DFT results

[HSE03] β-MoSi2: onset of strong absorption (10 per μm) = 1.539 eV, reflectance at 589 nm = 54.71 %, refractive index at 589 nm = 6.029, extinction coefficient at 589 nm = 1.960, refractive index at 193 nm = 2.776, extinction coefficient at 193 nm = 3.820; vs experimental value: MoSi2 (C11b, I4/mmm): refractive index = 2.991 (single crystal, at 400 nm, along c, ellipsometry)
[PBEsol] RbGaF3 in No. 2 (remark: without LO-TO splitting): highest zone-center phonon = 569 cm⁻¹
[HSEsol] Ti3Ru3Ni2Al2 (010) in No. 38, 4.1 Å film (remark: doubtful: it includes the strain energy of another functional's geometry): surface energy = 2.48 J/m²
[MS-B86bl] Sc4O in No. 221, substitutional Hf on the Sc site (12-fold site), 1 in 32: density of states within about 0.4 eV of the Fermi level = 1.365 states/eV per atom
[HSE06] Hf2Pd2Au, (001)-oriented film, about 10 Å thick (on the ordered crystal's own axes), with Ag for the outermost Au: density of states within about 0.2 eV of the Fermi level = 0.534 states/eV per atom
[r2SCAN] Y2Pd3AgAl4 in No. 115, neutral Pd-site vacancy (4-fold site), 30-atom cell: mean outward shift of the defect site's first shell of neighbours = -0.046 Å, largest shift of a host atom = 0.078 Å
[r2SCAN] V4Rh4Co (001) in No. 139, 5.5 Å film (remark: doubtful): work function = 4.23 eV
[HSE06] HfZrBi in No. 62, substitutional Mg on the Bi site, 1 in 8: density of states within about 0.4 eV of the Fermi level = 0.678 states/eV per atom
[PBEsol] CrIn2S4 in No. 74: formation energy = -0.59 eV per atom
[PET-MAD-S 1.6 (machine-learned potential)] 4H-NbSe2 in P-6m2, Bi substituting for Se (site 4 of 4), 1 in 24 (remark: doubtful: it includes the strain energy of another functional's geometry): substitution energy = 1.95 eV
[HSE06+D3] BaBi2O4 in No. 166, two-dimensional structure, 2 layers: cleavage energy = 0.22 J/m²
[HSE06] TbNi2B2C in I4/mmm, (100) surface, 7.0 Å film (remark: doubtful: it includes the strain energy of another functional's geometry): surface energy = 2.27 J/m²
[PBEsol] MnCo2Si in No. 123, substitutional As on the Si site, 1 in 8: substitution energy = 1.33 eV
[PBEsol] ScHfPt4Si2 in Amm2: bulk modulus = 209 GPa
[PBEsol] ordered Hf0.5Ti0.5Ag in No. 99: bulk modulus = 132 GPa
[r2SCAN] FePtPdNi5 in No. 38: density of states within about 0.4 eV of the Fermi level = 0.945 states/eV per atom, largest spin moment on one atom = 3.284 μB